Calculated properties

| Crystal | Case | Theory | Remark | Coating-induced work function change [eV] |
|---|---|---|---|---|
| bare Mo(110) substrate | ordered monolayer of the alkyne C14H26 (R-C≡CH → RCC* + ½ H2, R = dodecyl), surface density 4.09 molecules per nm², 2 in each cell | BEEF-vdW on rev-vdW-DF2 geometries | this kind of calculation missed its lab check; such changes were mostly too negative | -0.71 |